First-principles data

aqueous [TeO(C3H3O4)2(OH)3]⁻, octahedral, singlet, ligand bound by 2 carboxyl O, protonated at carboxyl O ×2; ligand, in any protonation state: malonate; B3LYP-D4/C-PCM with 12 explicit outer waters; mean Te–O_carboxyl distance 2.115 angstrom; average Te–O(oxo) bond length 1.856 angstrom; average Te–OH bond length 1.955 angstrom; number of solute–outer water hydrogen bonds with the solute as donor 2; total number of HBs accepted from the outer solvating waters 8